* Ta<sub>3</sub>W (space group P4/mmm): PBEsol with spin–orbit coupling SC transition temperature (mu star = 0.10) 4.3 K, SC transition temperature (mu star = 0.16) 2.0 K
* La<sub>2</sub>CuFeO<sub>6</sub> (space group R-3): r2SCAN+U average phonon frequency of the La atoms 122 cm⁻¹, average phonon frequency of the Cu atoms 260 cm⁻¹, average phonon frequency of the Fe atoms 276 cm⁻¹, average phonon frequency of the O atoms 372 cm⁻¹